First-principles data

At the DD-PBE0 on HSE06 geometries level, Sc on Zr's site next to Sc on Zr's site in monoclinic ZrO2 (P21/c) (charge -1, spin 1/2, about C1 symmetry, nucleus: Zr with 7 O at 2.05 to 2.24 Å, 2.24 Å from the atom with the most spin) (remark: this charge is never the stable one) shows a ⁹¹Zr nuclear quadrupole coupling constant (NQCC) of -32.5 MHz and an integrated spin magnetization in the atom's Voronoi volume of -0.013 electrons.